Simulation summary

When the manganese nickel aluminum sulfide Mn2Ni3AlS8 (space group No. 166) is calculated with LDA, the magnetization M is 0.44 μB per atom.